{"formula": "CCl3F", "sg": "Pnma, orthorhombic", "xc": "PBEsol+D3(BJ)", "remark": "doubtful", "conduction-band effective mass [mₑ]": 3.28}
{"formula": "LiS", "sg": "I4/mmm, tetragonal", "xc": "r2SCAN", "conduction-band effective mass [mₑ]": 0.58}
{"formula": "C2H6Zn", "sg": "P21/c, monoclinic", "case": "1 GPa", "xc": "rVV10", "conduction-band effective mass [mₑ]": 0.68}
{"formula": "ordered Cs0.5K1.5S", "sg": "I-42d, tetragonal", "xc": "PBEsol", "conduction-band effective mass [mₑ]": 0.35}
{"formula": "Se2Sr2Te", "sg": "I4/mmm, tetragonal", "xc": "HSE06", "conduction-band effective mass [mₑ]": 0.31}
{"formula": "ordered Li3As0.5Sb0.5", "sg": "P-6m2, hexagonal", "xc": "HSEsol", "conduction-band effective mass [mₑ]": 0.27}
{"formula": "Rb2AgCuTe2", "sg": "P-6m2", "case": "on the lattice of K2AgCuTe2", "xc": "PBEsol+D3(BJ)+SOC", "conduction-band effective mass [mₑ]": 0.07}
{"formula": "BiCdI", "sg": "P21/m, monoclinic", "xc": "LDA", "conduction-band effective mass [mₑ]": 0.18}
{"formula": "CdLi4N2", "sg": "C2/m, monoclinic", "case": "-1.2% isotropic strain within the (0001) plane", "xc": "PBEsol", "remark": "doubtful", "conduction-band effective mass [mₑ]": 0.62}
{"formula": "wurtzite BrLi", "sg": "P63mc, hexagonal", "case": "4.5 GPa", "xc": "WC", "conduction-band effective mass [mₑ]": 0.38}
{"formula": "C2H6Br5SeTa", "sg": "Cmc21, orthorhombic", "case": "(100)-plane biaxial strain: +1.6%, cell clamped out of plane", "xc": "optB88-vdW", "remark": "doubtful", "conduction-band effective mass [mₑ]": 4.19}
{"formula": "BeCd3Se6Zn2", "sg": "P3m1, trigonal", "xc": "LMBJ", "conduction-band effective mass [mₑ]": 0.20}
{"formula": "AsBeCs4P", "sg": "R3m, rhombohedral", "xc": "HSE06", "conduction-band effective mass [mₑ]": 0.32}
{"formula": "ordered LiSn0.5Ge0.5S2", "sg": "Cm, monoclinic", "case": "-1.5% isotropic strain within the (100) plane", "xc": "SCAN+rVV10", "remark": "doubtful", "conduction-band effective mass [mₑ]": 0.49}
{"formula": "HfS7SeSn3", "sg": "R3m, rhombohedral", "xc": "SCAN", "conduction-band effective mass [mₑ]": 0.43}
{"formula": "ordered CdS0.5Se0.25Te0.25", "sg": "P-4m2, tetragonal", "xc": "HSE06", "conduction-band effective mass [mₑ]": 0.13}
{"formula": "C4H4GaI3N2", "sg": "P-1, triclinic", "case": "-0.8% isotropic strain within the (001) plane", "xc": "r2SCAN+D3(BJ)", "remark": "doubtful", "conduction-band effective mass [mₑ]": 5.58}
{"formula": "BiBrS", "sg": "Pnma, orthorhombic", "case": "with the lattice vectors of BiSI", "xc": "r2SCAN+D3(BJ)", "conduction-band effective mass [mₑ]": 0.47}
{"formula": "K2InGaSb2", "sg": "Cm", "xc": "r2SCAN", "remark": "doubtful: the gap is so narrow that the bands may be inverted", "conduction-band effective mass [mₑ]": 0.15}
{"formula": "Al2InP2Sb", "sg": "Cm, monoclinic", "xc": "r2SCAN", "remark": "doubtful", "conduction-band effective mass [mₑ]": 0.35}
{"formula": "AgBiSb2Se6", "case": "2D slab", "xc": "PBEsol", "conduction-band effective mass [mₑ]": 0.10}
{"formula": "F", "sg": "R-3m, rhombohedral", "case": "2 GPa", "xc": "LDA", "conduction-band effective mass [mₑ]": 1.47}
{"formula": "F4Ge", "sg": "C2/c, monoclinic", "case": "+2% isotropic strain within the (010) plane", "xc": "HSE06+D3", "conduction-band effective mass [mₑ]": 0.74}
{"formula": "fergusonite GdNbO4", "case": "under uniaxial strain of -2% in the [010] direction", "xc": "r2SCAN", "conduction-band effective mass [mₑ]": 1.25}
{"formula": "ordered Zn0.4Cd0.6Se0.1S0.1Te0.8", "sg": "P1, triclinic", "xc": "PBEsol", "conduction-band effective mass [mₑ]": 0.07}
{"formula": "BeSe", "sg": "P63/mmc", "case": "at 2 GPa", "xc": "HSE06", "conduction-band effective mass [mₑ]": 0.38}
{"formula": "C16H6S6", "sg": "C2/c", "xc": "HSE06+D3(BJ)", "conduction-band effective mass [mₑ]": 2.95}
{"formula": "Li2HgSiSe3Te", "sg": "Cm", "xc": "rMS-RPBEl", "conduction-band effective mass [mₑ]": 0.18}
{"formula": "HLi2PSr", "sg": "Cmcm, orthorhombic", "xc": "r2SCAN+rVV10", "conduction-band effective mass [mₑ]": 0.83}
{"formula": "Ag2Cl6NaSc", "sg": "R3, rhombohedral", "case": "6 GPa", "xc": "optPBE-vdW", "remark": "doubtful", "conduction-band effective mass [mₑ]": 2.32}
{"formula": "C6H8N2", "sg": "P21/c, monoclinic", "xc": "LDA", "conduction-band effective mass [mₑ]": 2.06}
{"formula": "C6H6N2O2Te", "sg": "P-1, triclinic", "case": "0.5 GPa", "xc": "rVV10", "conduction-band effective mass [mₑ]": 2.11}